The V_Zn^× defect (next to 1 S and 3 Se) in Zn2SSe [P3m1] (supercell size: 36 atoms) was studied in GGA-PBEsol, where its mean outward shift of the defect site's first shell of neighbours equals -0.162 Å and its largest shift of a host atom equals 0.192 Å.
Within GGA-PBE, the Nb_Sc^× defect in ScNbH2 [Pmmm] (supercell size: 32 atoms) is found to have a mean outward shift of the defect site's first shell of neighbours of -0.071 Å and a largest shift of a host atom of 0.076 Å.
Within GGA-PBEsol, a neutral Si-on-Sn antisite in SnSiO4 [Cmmm] (24-atom cell) is found to have a mean outward shift of the defect site's first shell of neighbours of -0.165 Å and a largest shift of a host atom of 0.229 Å.
Within r²SCAN, the V_In^× defect in InAlN2 [P3m1] (supercell size: 36 atoms) is found to have a mean outward shift of the defect site's first shell of neighbours of 0.040 Å and a largest shift of a host atom of 0.217 Å.
Within GGA-PBEsol, the Al_In^× defect in In2GaAlO6 [P-6m2] (supercell size: 40 atoms) is found to have a mean outward shift of the defect site's first shell of neighbours of -0.182 Å and a largest shift of a host atom of 0.187 Å.
Within GGA-PBE, a neutral Cu-on-P antisite in Cu3PS4 [Pmn21] (32-atom cell) is found to have a mean outward shift of the defect site's first shell of neighbours of 0.123 Å and a largest shift of a host atom of 0.132 Å.
Within rVV10, the V_Te^× defect (site 3 of 5) in Mo4Se3Te5 [Cm] (supercell size: 24 atoms) is found to have a mean outward shift of the defect site's first shell of neighbours of -0.091 Å and a largest shift of a host atom of 0.103 Å.
Within GGA-PBE, the Sn_Ge^× defect in SnGe [F-43m] (supercell size: 32 atoms) is found to have a mean outward shift of the defect site's first shell of neighbours of 0.127 Å and a largest shift of a host atom of 0.127 Å.
The V_Se^× defect (next to 3 Ag, 1 Ce and 2 Y) in Ag2CeYSe4 [C2/m] (supercell size: 32 atoms) was studied in GGA-PBEsol, where its mean outward shift of the defect site's first shell of neighbours equals -0.537 Å and its largest shift of a host atom equals 1.434 Å.
The V_Ru^× defect (next to 4 Al, 3 Nb and 1 Ti) in TiNbRu4Al2 [R-3m] (supercell size: 32 atoms) was studied in GGA-PBE, where its mean outward shift of the defect site's first shell of neighbours equals -0.037 Å and its largest shift of a host atom equals 0.074 Å.
Within GGA-PBE, the Vac_O^× defect (next to 2 Mn and 1 V) in MnVO4 [Pmn2_1] (supercell size: 24 atoms) is found to have a mean outward shift of the defect site's first shell of neighbours of 0.114 Å and a largest shift of a host atom of 0.217 Å.
Within r²SCAN, the V_As^× defect in In2AlP2As [Imm2] (supercell size: 30 atoms) is found to have a mean outward shift of the defect site's first shell of neighbours of -0.104 Å and a largest shift of a host atom of 0.479 Å.
Within GGA-PBE, the Ga_In^× defect (next to 4 Sb) in In3Ga2P3Sb2 [Cm] (supercell size: 30 atoms) is found to have a mean outward shift of the defect site's first shell of neighbours of -0.131 Å and a largest shift of a host atom of 0.180 Å.
The V_Ta^× defect in TiTaAl6 [Cmmm] (supercell size: 32 atoms) was studied in DFT-LDA, where its mean outward shift of the defect site's first shell of neighbours equals -0.012 Å and its largest shift of a host atom equals 0.128 Å.
Within GGA-PBE, the V_Ge^× defect (site 3 of 3) in SnGe3Si8 [P3m1] (supercell size: 36 atoms) is found to have a mean outward shift of the defect site's first shell of neighbours of -0.344 Å and a largest shift of a host atom of 0.624 Å.
The Hf_Ti^× defect in Hf2TiS6 [P-3m1] (supercell size: 36 atoms) was studied in PBE+D3(BJ), where its mean outward shift of the defect site's first shell of neighbours equals 0.076 Å and its largest shift of a host atom equals 0.076 Å.
The V_Cu^× defect in KCu4Se3 [P4/mmm] (supercell size: 32 atoms) was studied in r²SCAN, where its mean outward shift of the defect site's first shell of neighbours equals -0.066 Å and its largest shift of a host atom equals 0.179 Å.
The V_Be^× defect in BeTiB [P-6m2] (supercell size: 24 atoms) was studied in GGA-PBE, where its mean outward shift of the defect site's first shell of neighbours equals 0.051 Å and its largest shift of a host atom equals 0.051 Å.
A neutral N vacancy in rock-salt ZrN [Fm-3m] (32-atom cell) was studied in r²SCAN, where its mean outward shift of the defect site's first shell of neighbours equals 0.015 Å and its largest shift of a host atom equals 0.025 Å.
A neutral Ga-on-Al antisite (site 1 of 2) in GaAl4Sb5 [Imm2] (30-atom cell) was studied in r²SCAN, where its mean outward shift of the defect site's first shell of neighbours equals -0.011 Å and its largest shift of a host atom equals 0.013 Å.
Within PBE+D3(BJ), a neutral As vacancy in TiAsCl [P3m1] (under +1% of biaxial strain in the (0001) plane, 27-atom cell) is found to have a mean outward shift of the defect site's first shell of neighbours of 0.385 Å and a largest shift of a host atom of 0.402 Å.
Within r²SCAN, the V_Sn^× defect in SnGe3SSe3 [R3m] (supercell size: 32 atoms) is found to have a mean outward shift of the defect site's first shell of neighbours of 0.004 Å and a largest shift of a host atom of 0.737 Å.
A neutral Se vacancy in TaWS2Se2 [P-6m2] (24-atom cell) was studied in r2SCAN+D3(BJ), where its mean outward shift of the defect site's first shell of neighbours equals -0.076 Å and its largest shift of a host atom equals 0.089 Å.
The V_Hg^× defect in Hg2ZnTe3 [C2] (biaxially strained by -2% in the (100) plane (ordered-cell indices), supercell of 24 atoms) was studied in GGA-PBEsol, where its mean outward shift of the defect site's first shell of neighbours equals -0.195 Å and its largest shift of a host atom equals 0.637 Å.